Calculated properties

r2SCAN+rVV10 gives Tl2InSbBr6 (R3) a mean atomic volume of 34.2 Å³/atom.
DFT (r2SCAN) predicts that MoTiAgO6 (P1) has an average net Bader charge per Ag atom of 1.16 e, an average net Bader charge per Ti atom of 2.29 e, an average net Bader charge per Mo atom of 2.82 e and an average net Bader charge per O atom of -1.05 e.
r2SCAN+rVV10 predicts that BiTlCl$_{4}$ (No. 15) has an electron mass 5° off the a-axis of 1.1 m_e, an electron effective mass along the b axis of 1.5 m_e and an electron effective mass m$_{e}$* at 5° from the (001) normal of 2.7 m_e.
DFT (r2SCAN) gives Ni$_{2}$HoB$_{2}$ (No. 15) a Ni-site V$_{zz}$ of -2.47 ×10²¹ V/m², a (V$_{xx}$ − V$_{yy}$)/V$_{zz}$ at the Ni site of 0.88, a magnitude of the Ni quadrupole coupling constant of 9.68 MHz, a highest-frequency Ni NQR line of 5.42 MHz, a B-site V$_{zz}$ of 0.84 ×10²¹ V/m² and a (V$_{xx}$ − V$_{yy}$)/V$_{zz}$ at the B site of 0.58.
DFT (r2SCAN) predicts that Mg3Rh2P2 (Pbcm) has a 4d-projected electron count per Rh site in the occupied bands of 8.6, a band center ε_4d − E$_{F}$ of occupied Rh states of -3.19 eV, a 3p-projected electron count per P site in the occupied bands of 4.2 and a band center ε_3p − E$_{F}$ of occupied P states of -4.43 eV.
GW (G0W0 from r2SCAN) predicts that La$_{2}$SrS$_{2}$F$_{4}$ (No. 139) has a calculated electronic band gap of 3.63 eV.
DFT (r2SCAN) gives AlGaPt$_{2}$Y (No. 119) a ρλ along the worst axis of 15.7 ×10⁻¹⁶ Ω m².
hybrid DFT (HSE06) gives HgLaNaF$_{6}$ (No. 143) a calculated direct gap E$_{g}$^dir of 5.58 eV, a calculated band gap with SOC of 5.20 eV and a calculated min. direct gap (incl. SOC) of 5.37 eV.
r2SCAN+rVV10 predicts that Zn$_{2}$Y$_{5}$Te$_{2}$ (No. 64) has a formation energy of -0.89 eV per atom.
DFT (r2SCAN) predicts that MoTaN (No. 129) has an interband imaginary permittivity ε″ at 3 eV of 16 and an interband imaginary permittivity ε″ at 5 eV of 16.
DFT (r2SCAN) predicts that VK$_{2}$RbO$_{4}$ (No. 121) has a magnitude of the K quadrupole coupling constant of 7.84 MHz, a highest-frequency K NQR line of 3.92 MHz, a V-site V$_{zz}$ of 0.87 ×10²¹ V/m², a (V$_{xx}$ − V$_{yy}$)/V$_{zz}$ at the V site of 0.00, a magnitude of the V quadrupole coupling constant of 1.09 MHz and a highest-frequency V NQR line of 0.234 MHz.
hybrid DFT (HSE06) gives CrTl$_{2}$KF$_{6}$ (No. 225) a calculated direct gap E$_{g}$^dir of 4.63 eV and a calculated band gap with SOC of 4.42 eV.
r2SCAN+U gives FeTlNa$_{2}$F$_{6}$ (No. 146) a Tl-site V$_{zz}$ of 9.99 ×10²¹ V/m², a (V$_{xx}$ − V$_{yy}$)/V$_{zz}$ at the Tl site of 0.00, a Fe-site V$_{zz}$ of 0.36 ×10²¹ V/m² and a (V$_{xx}$ − V$_{yy}$)/V$_{zz}$ at the Fe site of 0.00.
r2SCAN+rVV10 gives C$_{20}$H$_{14}$F$_{4}$O$_{4}$ (No. 2) a formation energy of -0.37 eV per atom.
r2SCAN+rVV10 predicts that ordered Ga$_{0.5}$Al$_{0.5}$F$_{2}$ (No. 12) has a hole eff. mass (2° from a) of 2.5 m_e and a hole effective mass along b of 4.3 m_e.
DFT (r2SCAN) gives GaPdSc (No. 62) a volume-normalized absorption cross section of a small nanosphere in water (400–700 nm) of 20 μm²/μm³ and a volume-normalized absorption cross section of a small nanosphere in water (700–1350 nm) of 7.2 μm²/μm³.